Task: estimate the PBEsol result for LaScNiP₂ in No. 186.
Answer: V/N 18.4 Å3/atom

Q: What does PBEsol give for HfTiCu₃(100) in No. 129 (6.3 Å slab)?
A: The work function Φ is 3.90 eV.

Q: What does PBEsol give for Nb₅Te₄ in No. 87?
A: The DOS within ~0.4 eV of E_F is 0.620 states/eV per atom, the Hill-averaged shear modulus G_H is 48.14 GPa, the VRH Young's modulus is 125.0 GPa, the c11 is 148.0 GPa, the c12 is 93.41 GPa and the c13 is 73.09 GPa.

Task: estimate the r2SCAN+SOC result for LaIr₂GeP(100) in No. 129 (8.3 Å slab).
Answer: DOS within ~0.2 eV of E_F 0.563 states/eV per atom